DFT results

Compound & Symmetry & System & Theory & Result \\
\hline
ZnAl₆SiN₈ & Pm & +0.75% (010) biaxial strain & PET-OMat-S (machine-learned potential) & elastic strain energy 1.499 meV atom⁻¹; mean in-plane normal stress in the tension-positive convention 2.935 GPa \\
Ti₂Sn₃S₅Se₅ & P3m1 & +3% (0001) biaxial strain & DFT-LDA & computed energy band gap 0.00 eV \\
ScInAl2O6 & R32 & R32 order with 100% unlike pairs & DFT (PBEsol) & average electron effective mass 0.36 m0 \\
manganese iron aluminum arsenide MnFeAlAs & P2₁ & - & DFT (PBEsol) & volume per atom 12.5 Å³/atom \\
HScO₂ & Pa3̄ & constrained to the HInO₂ lattice & DFT (PBEsol) & harmonic mean of the directional hole effective masses 0.965 m0 \\
PtSi & Pmmn & on the lattice of NiSi & r2SCAN meta-GGA & DOS within ~0.2 eV of EF 0.080 states/eV per atom; isotropic shear modulus μ (Hill approximation) 160.3 GPa; Hill-averaged Young's modulus 440.6 GPa; νH 0.375; aggregate compressional wave velocity VP 6.990 km s⁻¹; transverse sound velocity vt of the polycrystalline aggregate 3.130 km s⁻¹ \\
SnGe5 & I-4m2 & - & DFT-LDA & volume per atom 23.6 Å³/atom \\
MgCdZn2S4 & Amm2 & - & DFT (PBEsol) & average electron effective mass 0.17 m0 \\
Hg₃SeTe₂ & P3m1 & constrained to the Cd₃SeTe₂ lattice & Stillinger-Weber (force field) & second-order elastic constant C44 13.98 GPa; νH 0.345; aggregate compressional wave velocity VP 2.839 km s⁻¹; transverse sound velocity vt of the polycrystalline aggregate 1.380 km s⁻¹; Debye temperature ΘD from the average sound velocity 145.7 K \\
TiCu3O4 & P2/m & - & HSE06 hybrid DFT & largest local magnetic moment (spin contribution) 0.724 μ_B \\
HfSi₄CGe₄ & R3m & under an applied pressure of 5 GPa & AM05 & DOS within ~0.2 eV of EF 0.393 states/eV per atom \\
gallium(II) telluride & - & two-dimensional (2D) nanosheet, in-plane εxx = εyy = +0.8% & DFT-LDA & valence band maximum below the vacuum level 5.43 eV \\